We ran r2SCAN+rVV10 on β-Si3N4(10-10) carrying NH2 at 4.5 per nm² and NH at 4.5 per nm², with 3.0 NH2 per nm² converted to F (1.32 nm² cell) (remark: from a provisional projection) and found that its mean F-Si ICOHP (added F bonded to 1 Si) is -8.49 eV and its mean F-Si bond order ICOBI (added F bonded to 1 Si) is 0.62.

We ran r2SCAN+rVV10 on the reaction Sn-O + CH3OH → Sn-OCH3 + H-O of one molecule with one Sn-O bond in SnO2 (amorphous) (at one 1.92 Å bond picked for a low transition state, with the attacked Sn bonded to 6 O, and the leaving O to 2 Sn at an angle of 140° to the bond) (remark: a learned potential made the glass; other bonds change too; rough, as the saddle's unstable mode wasn't resolved; the attacked bond doesn't fully break) and found that its zero-point correction to the transition-state energy (relative to the free gas and the empty glass) is 0.11 eV.

When F_i defect in amorphous In-Ga-Zn oxide, cation ratio In:Ga:Zn = 5:1:6 (at a site where it rests at charge -1 as a fluoride ion, with F bonded to Zn at 1.95 Å, Zn at 1.97 Å, Fermi level at the conduction band minimum, against ½F2) is calculated with DFT-HSE06 (remark: a learned potential made the glass; not checked against measurements; one site in one model; includes a lasting rearrangement of the glass), the formation energy (charge -1) is -2.84 eV.

We ran harmonic transition-state theory on RPBE//rev-vdW-DF2 on the reaction Ru(C6H6)(chd)* → Ru(C6H6)* + chd* on Ru(10-15) precovered with 5.9 CO per nm² (1.69 nm² cell, chd: 1,3-cyclohexadiene) (remark: the barrier may be too high, as the path starts above the reactants' lowest state; any barrier to entering the layer is left out; DFT didn't follow the whole path; may be too fast, as any rise to the separated fragments isn't counted) and found that its log10 of the reaction probability per collision from the gas (300 °C, if the layer doesn't block it) is -25.2.

When extra O atom at an interstitial site near the amorphous ZrO2/amorphous Al2O3 interface (5.1 Å into the amorphous Al2O3 from interface 2, bonded to 2 O at charge +2, bonded to 3 Al at charge -2) is calculated with DFT-HSE06 (remark: one site in one model; its depth differs with its charge), the net spin moment (charge state +1) is 1 μB, the length of the O atom's shortest bond, to O (charge state +1) is 1.303 Å, the intrinsic atomic orbital (IAO) charge of the O atom (charge state +1) is -0.17 e and the largest Hirshfeld spin of one atom, on O (charge state +1) is 0.45 μB.

When an O atom (bonded to 1 In, 1 Ga and 2 Zn; to 1 In, 1 Ga and 1 Zn without the defect; 2.37 Å from the defect) at an O vacancy holding one H (charge +1; as H on metal; the missing O was bonded to 2 In, 1 Ga and 1 Zn; nearest metals Ga at 1.8 Å, Zn at 2.3 Å, In at 2.6 Å, In at 2.9 Å and In at 3.1 Å) in amorphous In-Ga-Zn oxide (In:Ga:Zn = 3:1:1) is calculated with DFT-r2SCAN (remark: not checked against measurements; a learned potential made the glass; without the cell's charged background, about 0.2 eV higher per unit of positive charge; with the core hole its sign may differ), the initial-state O 1s binding-energy shift (relative to its element's mean in the defect-free film) is 0.03 eV and the initial-state O 1s binding-energy shift (relative to the same atom without the defect) is 0.20 eV.

We ran optB88-vdW//rev-vdW-DF2 on the elementary step Ta(CH3O)5(NH2)(ad) → Ta(CH3O)4(NH2)(ad) + CH3O(ad) on ε-TaN(10-11) terminated by N atoms (remark: this method puts whole depositions too far uphill; a bond is so stretched that an adsorbate may be little more than its pieces) and found that its reaction energy (each species adsorbed separately) is -2.03 eV.

We ran r2SCAN on r2SCAN+rVV10 geometries on a surface As atom (bonded to H and 3 Ga; 0.4 Å below the adsorbate-free surface's top heavy atom) beside the adsorbed product of the step H2 → H* + H* (H2 dissociates at a bond to H) on bare GaAs (110) substrate (coverage 0.74 per nm²) (remark: the product may have lower forms) and found that its Bader charge of As (ground state) is -0.29 e and its Bader charge of As (with the core hole, counting its charge) is -0.37 e.

We ran harmonic transition-state theory on rev-vdW-DF2 on the reaction Ir(acac)(CO)2* → Ir(acac)(CO)* + CO* on Ir(111) precovered with 3.7 NH per nm² (1.61 nm² cell, acac: acetylacetonate) (remark: this method missed its lab check on clean surfaces' barriers; the layer has a lower arrangement that the search missed; the search may have missed a lower arrangement of the layer; may be too fast, as any rise to the separated fragments isn't counted) and found that its log10 of the forward rate constant in s⁻¹ (200 °C) is 5.9, its log10 of the forward rate constant in s⁻¹ (300 °C) is 7.2, its log10 of the forward rate constant in s⁻¹ (400 °C) is 8.1 and its log10 of the reaction probability per collision from the gas (300 °C, if the layer doesn't block it) is 0.0.

When the aqueous cleavage of the Si-O bond of Si(OSiH3)2(CH3)-OSiH3 (a cluster model of a low-k organosilicate) by water (helped by acetic acid) (3 further explicit waters, etchant at 1 mol/L, associative path) is calculated with LC-ωPBE-D3(BJ)/SMD//B3LYP-D4 (remark: this method missed its lab check), the Gibbs energy of the reactant complex relative to the separated reactants (25 °C) is 22.8 kJ/mol, the Gibbs energy of the intermediate relative to the separated reactants (adduct, 25 °C) is 76.6 kJ/mol, the Gibbs energy of the second transition state relative to the separated reactants (Si-O breaks and 2 H transfers, 25 °C) is 91.7 kJ/mol and the Gibbs energy of the product complex relative to the separated reactants (25 °C) is 27.4 kJ/mol.

When AlCl3* → AlCl2* + Cl* on Al/Ir-terminated IrAl(110) with 7.8 Cl/nm² preadsorbed (1.02 nm² cell) is calculated with optB88-vdW//rev-vdW-DF2 (remark: the same calculation in rev-vdW-DF2 missed its lab check on clean surfaces' barriers; an adsorbed state may be short-lived; it may split as it lands; the layer rearranges into a higher form than its reference, and a lower one may exist; only an estimate, as no saddle converged; the reactant is unbound in this method, so this means little), the activation barrier from the adsorbed reactant is 0.44 eV.

When a Si atom (bonded to 2 H and 2 Cl, and to O of the surface) of intact adsorbed SiH2Cl2 on ZrO2(-111) (monoclinic, clean surface) (coverage 0.75 per nm²) is calculated with r2SCAN on r2SCAN+rVV10 geometries (remark: at best metastable, as a reacted form is lower), the Bader charge of Si (ground state) is 2.85 e, the Bader charge of Si (with the core hole, counting its charge) is 2.22 e and the adsorbate's gain of Bader electrons with the core hole (which overstates the charge transfer) is 0.34.

We ran DD-r2SCAN on a substitutional Re impurity at the Zn site (Re_{Zn}) in zincite (zinc(II) oxide) (net spin 1 μB at charge +4 and 2 μB at charge +3) (remark: an unsure charge correction; the carrier changes its orbital on the way; such barriers missed their lab check, and real ones can be far lower) and found that its Marcus capture barrier (electron capture at charge +4) is 0.95 eV, its classical capture barrier from the configuration-coordinate curves (hole capture at charge +3) is 0.12 eV and its Marcus capture barrier (hole capture at charge +3) is 0.12 eV.

When the gas-phase protolysis SiCl(CH3)3 + CH3C(O)OH → SiCl(CH3)2(OC(CH3)(O)) + CH4 is calculated with ωB97M-V//ωB97X-D3(BJ), the reaction enthalpy at 298 K is -100.1 kJ/mol, the Gibbs energy of reaction at 100 °C and 1 bar is -89.7 kJ/mol, the Gibbs energy of reaction at 200 °C and 1 bar is -86.3 kJ/mol, the Gibbs energy of reaction at 300 °C and 1 bar is -82.7 kJ/mol and the Gibbs energy of reaction at 400 °C and 1 bar is -79.0 kJ/mol.

When the decomposition of SiCl4* to SiCl3* + Cl* over silicon-terminated NbSi2(10-12) with preadsorbed fluorine (16.3 atoms/nm²) (1.53 nm² cell) is calculated with r2SCAN+rVV10//rev-vdW-DF2 (remark: the same calculation in rev-vdW-DF2 missed its lab check on clean surfaces' barriers; the surface itself rearranges; the layer rearranges into a lower form than its reference; the layer has a lower arrangement that the search missed; the barrier may be too high, as the path starts above the reactants' lowest state; counts from the reactant's rearranged layer; the top may be too high, as its layer is in a higher form than the reactant's; may include a further rebuilding of the surface), the activation barrier from the adsorbed reactant is 3.53 eV.

We ran r2SCAN + harmonic transition-state theory on a Ga dangling bond (backed by three As) near the interface of Al2O3 on In0.5Ga0.5As(110) (0.8 Å into the In0.5Ga0.5As from interface 2, the lower (110) face of In0.5Ga0.5As against Al2O3, total charge +1, reaction: Ga-H + H in a bond of the channel → bare Ga + H2) (remark: one path at one site in one model; the bonds that change differ from those named; only H's modes are counted; no tunnelling; not checked against measurements) and found that its kinetic isotope effect on the forward rate, hydrogen over deuterium (at 125 °C) is 2.9, its kinetic isotope effect on the forward rate, hydrogen over deuterium (at 400 °C) is 2.0, its kinetic isotope effect on the reverse rate, hydrogen over deuterium (at 125 °C) is 4.0 and its kinetic isotope effect on the reverse rate, hydrogen over deuterium (at 400 °C) is 2.7.